Calculated properties

At the WC level, a sheet of VPtSe4 shows a largest on-site spin moment of 1.290 μ_B.
At the PBEsol level, the francium manganese oxide Fr$_3$MnO$_4$ in Imm2, orthorhombic shows a largest on-site spin moment of 1.448 μ_B.